r2SCAN+rVV10 gives a ferroelectric Pca2_1 Hf₀.₅Zr₀.₅O₂(001) film sandwiched between Mo(110) electrodes under short-circuit conditions (film 8 cation planes thick, ordered alloying, bcc Mo at the film's in-plane lattice constant, sharp monodomain, cubic fluorite reference for P, P oriented bottom to top, one H interstitial between cation planes 4 and 5 (bottom-up count), one per 79 Å², neutral supercell, planes counted from the interface at the tail of the polarization) (remark: not checked against measurements) a change in band position relative to the Fermi level in cation plane 1 on introducing the defect of -0.07 eV, a change in band position relative to the Fermi level in cation plane 2 on introducing the defect of -0.19 eV, a change in band position relative to the Fermi level in cation plane 3 on introducing the defect of -0.29 eV, a change in band position relative to the Fermi level in cation plane 4 on introducing the defect of -0.37 eV, a change in band position relative to the Fermi level in cation plane 5 on introducing the defect of -0.30 eV and a change in band position relative to the Fermi level in cation plane 6 on introducing the defect of -0.16 eV.
r2SCAN+rVV10 predicts that a shorted capacitor of polar (Pca21) Hf0.5Zr0.5O2 (001) between W(110) electrodes (8 cation planes thick, ordered alloy, bcc W strained to fit the film, abrupt single-domain model, polarization counted from cubic fluorite, polarized from bottom to top, with one added H atom between cation planes 2 and 3 from the bottom, one per 79 Å², neutral cell, planes counted from the interface that the polarization points away from) (remark: not checked against measurements) has a change in band position relative to the Fermi level in cation plane 1 on introducing the defect of -0.11 eV, a change in band position relative to the Fermi level in cation plane 2 on introducing the defect of -0.32 eV, a change in band position relative to the Fermi level in cation plane 3 on introducing the defect of -0.34 eV, a change in band position relative to the Fermi level in cation plane 4 on introducing the defect of -0.28 eV, a change in band position relative to the Fermi level in cation plane 5 on introducing the defect of -0.20 eV and a change in band position relative to the Fermi level in cation plane 6 on introducing the defect of -0.14 eV.
r2SCAN+rVV10 predicts that a polar o-phase (Pca21) HfO₂ (001) layer between two grounded Co-terminated CoSi₂ (001) contacts (8 cation planes thick, fluorite-type CoSi2 strained to fit the film, abrupt single-domain model, polarization counted from cubic fluorite, polarized from bottom to top, with one O moved from the film's outermost layer into the electrode at the bottom interface, one per 52 Å², neutral cell, planes counted from the interface that the polarization points away from) (remark: not checked against measurements; the electrode is strained by up to 5.6%) has a change in band position relative to the Fermi level in cation plane 1 on introducing the defect of -0.12 eV, a change in band position relative to the Fermi level in cation plane 2 on introducing the defect of -0.28 eV, a change in band position relative to the Fermi level in cation plane 3 on introducing the defect of -0.28 eV, a change in band position relative to the Fermi level in cation plane 4 on introducing the defect of -0.19 eV, a change in band position relative to the Fermi level in cation plane 5 on introducing the defect of -0.13 eV and a change in band position relative to the Fermi level in cation plane 6 on introducing the defect of -0.07 eV.